- orthorhombic CaCd2Se3 (space group Imm2): r2SCAN+rVV10 density ρ 4.56 g/cm^3, energy above the convex hull of competing phases 136 meV atom⁻¹, E_coh 3.29 eV/atom
- orthorhombic LaIrIn2 (space group Cmcm): DFT-r2SCAN density ρ 9.97 g/cm^3, energy above the convex hull of competing phases -10 meV atom⁻¹, E_coh 4.66 eV/atom, total DOS at the Fermi energy 0.45 per eV per atom
- monoclinic Mn5PdS8 (space group C2/m): r2SCANh density ρ 3.96 g/cm^3, energy above the convex hull of competing phases 112 meV atom⁻¹
- NiAs-type IrSb: DFT-r2SCAN density ρ 13.34 g/cm^3, energy above the convex hull of competing phases 95 meV atom⁻¹, E_coh 5.07 eV/atom, total DOS at the Fermi energy 0.45 per eV per atom
- trigonal Na2PdC2 (space group P-3m1): DFT-r2SCAN density ρ 3.27 g/cm^3, energy above the convex hull of competing phases 23 meV atom⁻¹, E_coh 4.33 eV/atom
- cubic Sc4Os7Ge6 (space group Im-3m): DFT-r2SCAN density ρ 12.02 g/cm^3, energy above the convex hull of competing phases 27 meV atom⁻¹, E_coh 6.10 eV/atom, total DOS at the Fermi energy 0.83 per eV per atom
- triclinic AuCl2 (space group P-1): r2SCAN+rVV10 density ρ 6.00 g/cm^3, energy above the convex hull of competing phases -16 meV atom⁻¹, E_coh 2.57 eV/atom [observed: AuCl2 (phase not stated): density = 5.1 g/cm³ (288 to 298 K)]
- NaNi4As3 (space group P4/mmm): DFT-r2SCAN density ρ 6.74 g/cm^3, energy above the convex hull of competing phases 40 meV atom⁻¹, E_coh 3.86 eV/atom, total DOS at the Fermi energy 0.59 per eV per atom
- TiNiSi-type HoPdAl: DFT-r2SCAN density ρ 8.51 g/cm^3, energy above the convex hull of competing phases -50 meV atom⁻¹, total DOS at the Fermi energy 0.41 per eV per atom
- orthorhombic SrTh3Bi4 (space group Cmmm): r2SCAN+rVV10 density ρ 9.69 g/cm^3, energy above the convex hull of competing phases 6 meV atom⁻¹, E_coh 4.78 eV/atom, total DOS at the Fermi energy 0.47 per eV per atom
- orthorhombic Tb2PdO4 (space group Cmce): DFT-r2SCAN density ρ 8.71 g/cm^3, energy above the convex hull of competing phases 11 meV atom⁻¹
- Rb2Sn3O7 (space group Pnma): DFT-r2SCAN density ρ 5.97 g/cm^3, energy above the convex hull of competing phases -38 meV atom⁻¹, E_coh 4.45 eV/atom
- orthorhombic SrCu2O3 (space group Cmmm): r2SCAN+U density ρ 5.50 g/cm^3, energy above the convex hull of competing phases 10 meV atom⁻¹
- monoclinic Sc3AsTe3 (space group P2_1/m): r2SCAN+rVV10 density ρ 5.28 g/cm^3, energy above the convex hull of competing phases 48 meV atom⁻¹, E_coh 4.76 eV/atom, total DOS at the Fermi energy 0.11 per eV per atom
- monoclinic MoRu2 (space group C2/m): DFT-r2SCAN density ρ 11.62 g/cm^3, energy above the convex hull of competing phases 53 meV atom⁻¹, E_coh 6.07 eV/atom, total DOS at the Fermi energy 0.75 per eV per atom
- orthorhombic MgPd2 (space group Pnma): r2SCAN+rVV10 density ρ 8.70 g/cm^3, energy above the convex hull of competing phases -11 meV atom⁻¹, E_coh 4.14 eV/atom, total DOS at the Fermi energy 0.20 per eV per atom
- tetragonal Rb2V3O8 (space group P4bm): r2SCAN+U density ρ 3.38 g/cm^3, energy above the convex hull of competing phases -26 meV atom⁻¹
- MgMo2O4 (space group Fd-3m): r2SCAN+U+rVV10 density ρ 5.54 g/cm^3, energy above the convex hull of competing phases 6 meV atom⁻¹
- tetragonal La2Ni4ZnGe3 (space group P4mm): DFT-PBEsol density ρ 7.83 g/cm^3, energy above the convex hull of competing phases 53 meV atom⁻¹, total DOS at the Fermi energy 0.94 per eV per atom
- monoclinic Y2Pd2Al (space group C2/c): DFT-r2SCAN density ρ 6.65 g/cm^3, energy above the convex hull of competing phases 24 meV atom⁻¹, E_coh 4.90 eV/atom, total DOS at the Fermi energy 0.59 per eV per atom
- orthorhombic CaPb2O3 (space group Pnma): DFT-r2SCAN density ρ 7.11 g/cm^3, energy above the convex hull of competing phases 67 meV atom⁻¹, E_coh 4.53 eV/atom
- monoclinic MgBe2Te3 (space group Cc): DFT-r2SCAN density ρ 4.52 g/cm^3, energy above the convex hull of competing phases 45 meV atom⁻¹, E_coh 3.31 eV/atom
- HgZn2Se3 (space group Cc): r2SCAN+rVV10 density ρ 6.45 g/cm^3, energy above the convex hull of competing phases 15 meV atom⁻¹, E_coh 2.66 eV/atom
- monoclinic ZnScGaO4 (space group P2/m): DFT-r2SCAN density ρ 5.12 g/cm^3, energy above the convex hull of competing phases 30 meV atom⁻¹, E_coh 5.40 eV/atom
- trigonal Ta10Al6B (space group P-31m): DFT-r2SCAN density ρ 11.89 g/cm^3, energy above the convex hull of competing phases 31 meV atom⁻¹, E_coh 6.66 eV/atom, total DOS at the Fermi energy 0.59 per eV per atom
- Ba2AgCoN2 (space group Pmmm): DFT-r2SCAN density ρ 6.31 g/cm^3, energy above the convex hull of competing phases 143 meV atom⁻¹, E_coh 3.92 eV/atom
- orthorhombic Ge2Te (space group Cmcm): r2SCAN+D4 density ρ 5.39 g/cm^3, energy above the convex hull of competing phases 46 meV atom⁻¹, total DOS at the Fermi energy 0.105 per eV per atom
- orthorhombic Sc3Co2Ge3 (space group Cmcm): DFT-PBEsol density ρ 6.12 g/cm^3, energy above the convex hull of competing phases 18 meV atom⁻¹, total DOS at the Fermi energy 0.52 per eV per atom
- trigonal Mg2HgF6 (space group P-31m): DFT-r2SCAN density ρ 5.28 g/cm^3, energy above the convex hull of competing phases 35 meV atom⁻¹, E_coh 4.08 eV/atom
- monoclinic RbAgPS3 (space group C2/m): DFT-r2SCAN density ρ 3.39 g/cm^3, energy above the convex hull of competing phases -13 meV atom⁻¹, E_coh 3.35 eV/atom
- orthorhombic CsMgVF6 (space group Imma): r2SCAN+U density ρ 3.85 g/cm^3, energy above the convex hull of competing phases -24 meV atom⁻¹
- orthorhombic Ti3GeO8 (space group C222): r2SCAN+rVV10 density ρ 4.29 g/cm^3, energy above the convex hull of competing phases 39 meV atom⁻¹, E_coh 6.44 eV/atom